{"formula": "clean Cu(111)", "case": "surface Cu atom (bonded to 9 Cu, and to P of the adsorbate; 0.1 Å above the adsorbate-free surface's top heavy atom) beside intact adsorbed PMe3, at a coverage of 1.14/nm²", "xc": "RPBE ΔSCF on r²SCAN+rVV10 geometries", "remark": "its lab check passed, but had no case like this", "copper 2p3/2 electron binding energy below the Fermi level after calibration against a single experimental peak [eV]": 933.10, "XPS chemical shift of Cu 2p3/2 from the substrate component [eV]": 0.29}
{"formula": "bare Cu2O(111)", "case": "surface Cu atom (bonded to 2 O; 0.7 Å below the surface's top heavy atom; one of 12 alike)", "xc": "HSE06 ΔSCF on r²SCAN+rVV10 geometries", "remark": "its lab check passed, but had no case like this; another termination may be more stable; the surface is metastable, as it has a lower form; its calibration, in a metal, may not carry over; less sure, as electrons probably drifted into a level that the hole pulls down; less sure for a transition metal in a compound", "Cu 2p3/2 photoelectron peak position on a vacuum-referenced binding-energy scale calibrated with one experimental line [eV]": 937.77}